Computed values

Formula; Space group; System; Functional; Remark; Result
gas-phase reaction ZnH(vinyl) → Zn + C2H4; -; -; ωB97M-V//PBE0-D3(BJ); not checked against measurements; "molar enthalpy of reaction, Δ_rH_m, at 298 K -30.6 kJ/mol; ΔrG (298 K, 1 bar) -59 kJ/mol; ΔrG (500 K, 1 bar) -77 kJ/mol; ΔrG (700 K, 1 bar) -95 kJ/mol"
antiparallel bilayer of SnS2 on H-MoTe2 midway between AbA BaC and AbA CbA stacking; -; bottom-up stacking notation, uppercase anions, strained into a commensurate 1×1 cell; DFT-LDA; not checked against measurements; "total energy minus that of the AbA BaC stacking sequence 33.49 meV per unit cell; interlayer separation measured between the facing planes of atoms 3.168 angstrom; electrostatic potential jump from the vacuum below to the vacuum above -183.3 mV"
H interstitial in amorphous In-Ga-Zn-O (In:Ga:Zn = 1:3:2); -; sample-averaged, Fermi level at the conduction band minimum (n-type limit), ½H2 reference; DD-PBE0; "a learned potential made the glass; the activation energy is too high, to judge by measurements"; formation energy of the most stable site plus percolation barrier for migration, charge +1 1.15 eV
amorphous SiO2 with 1.4 free OH per nm²; -; ligand transfer O* + SF4 → O-SF3* + F*, which hands F to a top Si atom (originally bonded to 4 O), 1.45 nm² cell; rev-vdW-DF2//r²SCAN+rVV10; "not checked against measurements; one patch of a glass that a learned potential made; the site is in a strained three-membered ring; the surface is metastable, as it has a lower form"; "Ea from the adsorbed state 0.61 eV; ETS relative to the separated reactants 0.18 eV; overall activation barrier (maximum energy increase from any state to a subsequent one) 0.61 eV"
O vacancy in amorphous In–Ga–Zn–O with a cation ratio In:Ga:Zn of 2:1:2; -; average over samples; HSE06 + transition-state theory with r²SCAN prefactors; "a learned potential made the glass; not checked against measurements"; "lg(D / cm² s⁻¹) at 100 °C for q = +2 -20.6; lg(D / cm² s⁻¹) at 200 °C for q = +2 -16.6; lg(D / cm² s⁻¹) at 300 °C for q = +2 -14.0; lg(D / cm² s⁻¹) at 400 °C for q = +2 -12.2"
a-In-Zn-O (cation ratio In:Zn = 1:3); -; "In atom (neighbours O at 2.16, 2.18, 2.19, 2.20, 2.24 and 2.45 Å; nearest metal Zn at 2.96 Å; 4.02 Å from the defect) at an O vacancy (charge +1; the missing O was bonded to 1 In and 3 Zn; nearest metals Zn at 1.6 Å, In at 2.1 Å, Zn at 2.1 Å, Zn at 2.5 Å and Zn at 3.1 Å)"; HSE06 on r²SCAN geometries; "a learned potential made the glass; it may ionize in a larger cell; this form is never the stable one in HSE06"; "spin-up minus spin-down s-electron count in the atomic PAW sphere 0.004 electrons; p-electron spin moment of the atom within its PAW sphere 0.000 electrons; d component of the site-projected spin magnetisation (PAW sphere) 0.000 electrons"
IGZO; P2/m; complex of a N-on-O substitution and a N-on-O substitution, Ga and Zn ordered in rows, charge +2, C1 symmetry, atom: one of the defect's two N, with 1 N, 1 Zn and 1 In as neighbours; r²SCAN; the ground state's spin is unsure; "Einstein wavenumber ν̃_E in the stiffest direction with the remaining atoms held fixed 963 cm-1; Einstein-oscillator wavenumber ν̃_E for one atom vibrating along its second-stiffest axis in an otherwise rigid lattice 507 cm-1; Einstein-oscillator wavenumber ν̃_E for one atom vibrating along its axis of smallest force constant in an otherwise rigid lattice 260 cm-1"
gas-phase dissociative electron attachment e⁻ + BCl(OMe) → BCl⁻ + OCH3; -; -; PBE0-D3(BJ)//ωB97X-D3(BJ); not checked against measurements; 0 K thermochemical threshold energy 4.15 eV
clean Cu(111); -; "(cyclopentadienyl)tris(dimethylamido)hafnium adsorbed on a full inhibitor layer of diethyl sulfide (bound by Et2S → C4H9S* + ½ H2; 2.7 per nm²), less one molecule per cell,, simulation cell cross-section 1.48 nm²"; optB88-vdW//r²SCAN+rVV10; not checked against measurements; non-dissociative adsorption energy (negative if bound) -1.17 eV
Σ3 (55-1)/(117)[1-10] asymmetric tilt grain boundary in CsCl-type RhAl; -; -; r²SCAN + Landauer transport; this method missed its lab check on pure metals' clean boundaries; "Sharvin-corrected specific resistance 4.07 fΩ m²; average electron reflection coefficient, incident from the (55-1) grain 62.2 %; average electron reflection coefficient, incident from the (117) grain 65.9 %; Landauer G/A 0.1573 ×10¹⁵ S/m²"
diamond cubic silicon; -; Te–vacancy pair, charge +1, spin 1/2, about Cs symmetry, nucleus: Si with 4 Si at 2.35 to 2.36 Å, 3.83 Å from the atom with the most spin, mean of 2 alike; HSE; the isotropic part lacks core polarization; "isotropic HFCC of ²⁹Si -26.8 MHz; axial spin-dipolar term b of the ²⁹Si A-tensor (A∥ = a_iso + 2b) -5.01 MHz"
loss of one H atom from adsorbed C2H6 to the surface, forming C2H5* and H*, on Si-terminated WSi2(112) in the tetragonal phase; -; -; harmonic transition-state theory on r²SCAN+rVV10//rev-vdW-DF2; the same calculation in rev-vdW-DF2 missed its lab check on barriers; "log10(kf/s⁻¹) at 200 °C -0.7; log10(kf/s⁻¹) at 300 °C 1.4; log10(kf/s⁻¹) at 400 °C 2.8; log10 kb (s⁻¹ per site, unit coverages) at 300 °C -6.8; log₁₀ of the surface reaction probability per collision from the gas phase at 300 °C -10.6"
TiI4 + SiH4 → Ti(SiH3)I3 + HI (silylation, gas phase); -; -; transition-state theory with Eckart tunneling on PBE0-D3(BJ)//ωB97X-D3(BJ); not checked against measurements; "common logarithm of the high-pressure limiting rate coefficient in cm³ molecule⁻¹ s⁻¹ at 100 °C -36.2; common logarithm of the high-pressure limiting rate coefficient in cm³ molecule⁻¹ s⁻¹ at 200 °C -31.0; common logarithm of the high-pressure limiting rate coefficient in cm³ molecule⁻¹ s⁻¹ at 300 °C -27.6; common logarithm of the high-pressure limiting rate coefficient in cm³ molecule⁻¹ s⁻¹ at 400 °C -25.1"
3C-SiC crystal (F-43m) with 1.8×10²¹ gallium atoms per cubic centimeter incorporated on 3.7% of its carbon sites; -; periodically repeated neutral dopants, lattice constants fixed at the undoped r2SCAN values, no SOC; r²SCAN; "not checked against measurements; the valence band edge is ill-defined"; "calculated mean energy of the lowest minority-spin impurity band in the gap (above the valence band edge) 0.61 eV; calculated bottom of the lowest minority-spin impurity band in the gap (above the valence band edge) 0.15 eV; calculated top of the lowest minority-spin impurity band in the gap (above the valence band edge) 1.68 eV; electron occupation of the lowest spin-down (minority) impurity band in the gap 95 %; share on Ga of the lowest minority-spin impurity band in the gap 33 %; proportion of the lowest in-gap impurity band localised on the neighbours of Ga (minority spin) 29 %"
bare NiSi(010), in the setting Pnma, whose b is the shortest axis; -; "C atom (in CH3AlCl; bonded to 3 H and Al) of reacted AlMe2Cl (split into CH3AlCl (on Ni and Si) and CH3 (on Si)), coverage 0.89 per nm²"; r²SCAN ΔSCF on r²SCAN+rVV10 geometries; "its lab check passed, but had no case like this; the thin slab distorts; the surface is metastable, as it has a lower form; other products may be lower"; C 1s binding energy (referenced to the Fermi level, calibrated to one measured line) 283.36 eV
gas-phase fragmentation of the Rh(CO)(PF3)⁻ anion to Rh(PF3)⁻ and neutral CO; -; -; ωB97M-V//ωB97X-D3(BJ); not checked against measurements; 0 K dissociation energy 2.21 eV
anatase TiO2(101) covered with 10.3 F per nm²; -; reaction Ti(CH3)3* + F* → Ti vacancy + TiF(CH3)3(g) at a top Ti atom (originally bonded to 4 O and 2 F), 1.16 nm^2 surface supercell; r²SCAN+rVV10; "not checked against measurements; a state may be metastable"; energy change on desorption of the etch product 1.99 eV
free-standing (110) slab of monoclinic (P21/c) HfO2 with 4 cation layers; -; without adsorbed species; r²SCAN+rVV10; "the same calculation in HSE06 missed its lab check; the k-mesh can miss a band edge"; IP (bulk VBM, average of both sides) 6.24 eV
CNCNC* fragmentation step giving CNC* + CN* on an Ni(111) slab; -; -; rev-vdW-DF2; this method missed its lab check; activation energy from the adsorbed reactant 0.70 eV
N occupying the oxygen site in amorphous 2:1:1 In-Ga-Zn oxide; -; charge 0, with N bonded to Zn at 1.90 Å, Zn at 1.92 Å, In at 2.10 Å, In at 2.15 Å; r²SCAN; a learned potential made the glass; net Bader charge of that nitrogen atom -1.25 e
hexagonal lanthanum oxide; P-3m1; missing La atom, charge 0, spin 1/2, about C1 symmetry, nucleus: O with 4 La at 2.37 to 2.49 Å, 3.76 Å from the atom with the most spin; HSE; "a lower, rearranged state exists; the state is in doubt"; "¹⁷O principal hyperfine coupling constant (smallest in magnitude) 0.02 MHz; principal component of A(¹⁷O) with the second-largest magnitude -0.02 MHz; principal component of A(¹⁷O) with the largest absolute value -7.23 MHz; core-polarization contribution to the ¹⁷O isotropic hyperfine coupling constant 1.90 MHz"
amorphous Ga-Zn oxide (Ga:Zn = 1:2); -; "H atom (neighbours Ga at 1.69 Å (which has 3 O), Zn at 1.71 Å (3 O); nearest O at 2.73 and 2.81 Å) at an O vacancy holding one H (charge 0; as H on metal; the missing O was bonded to 2 Ga and 1 Zn; nearest metals Zn at 1.6 Å, Ga at 1.8 Å, Zn at 3.0 Å, Ga at 3.0 Å and Zn at 3.4 Å)"; HSE06 on r²SCAN geometries; "a learned potential made the glass; this form is never the stable one in HSE06"; spin-up minus spin-down s-electron count in the atomic PAW sphere 0.000 electrons
gas-phase oxidative addition of NH3 to Mo(C6H6)(CO)2 to form MoH(C6H6)(NH2)(CO)2; -; -; ωB97X-D3(BJ); -; "ΔSr(T = 298 K, P = 1 bar) -143.5 J/(mol K); zero-point vibrational energy contribution to the heat of reaction -0.3 kJ/mol"
adsorbed SiH2(CH3)2 on Mo(110); -; -; optB88-vdW//rev-vdW-DF2; "the same calculation in rev-vdW-DF2 missed its lab check; some starts fell apart, so it may be short-lived"; "energy of adsorption (negative = exothermic) -1.98 eV; formation energy referenced to gas-phase CH4, SiH4 and H2 -1.52 eV"